Computed values

Ca2PtAu5Al4 in Cmmm / r²SCAN+D3(BJ)-ATM (remark: doubtful: the cell and its end members may not have kept one structure) / mixing enthalpy with respect to P6/mmm CaPt₃Al₂ and P6/mmm CaAu₃Al₂ 8.041 meV atom⁻¹